Computed values

At the DFT (r2SCAN) level, Be diffusion by exchange with a vacancy in tantalum hemicarbide in P$\bar{3}$m1 (on Ta's site, paired with a vacancy of Ta, rich limits set by the pure elements or spontaneous vacancies, ignoring other compounds) (remark: this method missed its lab check; diffusion in real samples may be far faster) shows a Ta-rich activation energy for diffusion via equilibrium vacancies of 7.88 eV and a C-rich activation energy for diffusion via equilibrium vacancies of 6.78 eV. According to RPBE on r2SCAN geometries, Nb diffusion by exchange with a vacancy in dinickel silicide in Pnma (on Ni's site, paired with a vacancy of Ni, axes b < a < c, rich limits set by the pure elements or spontaneous vacancies, ignoring other compounds) (remark: the same calculation in r2SCAN missed its lab check; diffusion in real samples may be far faster) has a Ni-rich activation energy for diffusion via equilibrium vacancies of 2.55 eV and a Si-rich activation energy for diffusion via equilibrium vacancies of 1.78 eV. At the PBEsol on r2SCAN geometries level, Al diffusion by exchange with a vacancy in ruthenium monosilicide in Pm$\bar{3}$m (on Si's site, paired with a vacancy of Si, rich limits set by the pure elements or spontaneous vacancies, ignoring other compounds) (remark: the same calculation in r2SCAN missed its lab check; diffusion in real samples may be far faster) shows a Ru-rich activation energy for diffusion via equilibrium vacancies of 2.64 eV and a Si-rich activation energy for diffusion via equilibrium vacancies of 3.56 eV. According to PBEsol on r2SCAN geometries, Hf diffusion by exchange with a vacancy in platinum dialuminide in Fm$\bar{3}$m (on Al's site, paired with a vacancy of Al, rich limits set by the pure elements or spontaneous vacancies, ignoring other compounds) (remark: the same calculation in r2SCAN missed its lab check; diffusion in real samples may be far faster) has a Pt-rich activation energy for diffusion via equilibrium vacancies of 2.01 eV and an Al-rich activation energy for diffusion via equilibrium vacancies of 3.31 eV. According to RPBE on r2SCAN geometries, Os migration by the vacancy mechanism in Mo3Si in Pm-3n (on Mo's site, paired with a vacancy of Mo, rich limits set by the pure elements or spontaneous vacancies, ignoring other compounds) (remark: the same calculation in r2SCAN missed its lab check; an upper bound; diffusion in real samples may be far faster) has a Mo-rich activation energy for diffusion via equilibrium vacancies of 4.36 eV and a Si-rich activation energy for diffusion via equilibrium vacancies of 3.95 eV. At the PBEsol on r2SCAN geometries level, Al diffusion by exchange with a vacancy in titanium monosilicide in Pnma (on Si's site, paired with a vacancy of Si, axes b < c < a, rich limits set by the pure elements or spontaneous vacancies, ignoring other compounds) (remark: the same calculation in r2SCAN missed its lab check; diffusion in real samples may be far faster) shows a Ti-rich activation energy for diffusion via equilibrium vacancies of 4.22 eV and a Si-rich activation energy for diffusion via equilibrium vacancies of 5.93 eV. At the optB86b-vdW on r2SCAN geometries level, K migration by the vacancy mechanism in Re in P63/mmc (on Re's site, paired with a vacancy of Re) (remark: the same calculation in r2SCAN missed its lab check on differences between solutes; may not be converged with the cell's size) shows an activation energy of diffusion with equilibrium vacancies of 3.90 eV and a diffusion activation energy at constant vacancy concentration of 0.57 eV. At the PBEsol on r2SCAN geometries level, vanadium diffusion by exchange with a vacancy in Mo$_3$Al in Pm$\bar{3}$n (on Mo's site, paired with a vacancy of Mo, rich limits set by the pure elements or spontaneous vacancies, ignoring other compounds) (remark: the same calculation in r2SCAN missed its lab check; an upper bound; diffusion in real samples may be far faster) shows a Mo-rich activation energy for diffusion via equilibrium vacancies of 6.64 eV and an Al-rich activation energy for diffusion via equilibrium vacancies of 6.32 eV. At the RPBE on r2SCAN geometries level, Bi diffusion by exchange with a vacancy in Nb$_4$N$_3$ in I4/mmm (on Nb's site, paired with a vacancy of Nb, rich limits set by the pure elements or spontaneous vacancies, ignoring other compounds) (remark: the same calculation in r2SCAN missed its lab check; diffusion in real samples may be far faster) shows a Nb-rich activation energy for diffusion via equilibrium vacancies of 4.31 eV and a N-rich activation energy for diffusion via equilibrium vacancies of 2.94 eV. According to RPBE on r2SCAN geometries, La migration by the vacancy mechanism in Ru2Al3 in I4/mmm (on Al's site, paired with a vacancy of Al, rich limits set by the pure elements or spontaneous vacancies, ignoring other compounds) (remark: the same calculation in r2SCAN missed its lab check; diffusion in real samples may be far faster) has a Ru-rich activation energy for diffusion via equilibrium vacancies of 2.70 eV and an Al-rich activation energy for diffusion via equilibrium vacancies of 3.82 eV. According to DFT (r2SCAN), Rh diffusion by exchange with a vacancy in hafnium in P6$_3$/mmc (on Hf's site, paired with a vacancy of Hf) (remark: this method missed its lab check on differences between solutes) has an activation energy of diffusion with equilibrium vacancies of 3.18 eV and a diffusion activation energy at constant vacancy concentration of 0.65 eV. At the DFT (r2SCAN) level, Ti diffusion by exchange with a vacancy in Ni$_2$Al$_3$ in P$\bar{3}$m1 (on Al's site, paired with a vacancy of Al, rich limits set by the pure elements or spontaneous vacancies, ignoring other compounds) (remark: this method missed its lab check; an upper bound; diffusion in real samples may be far faster) shows a Ni-rich activation energy for diffusion via equilibrium vacancies of 2.85 eV and an Al-rich activation energy for diffusion via equilibrium vacancies of 3.92 eV.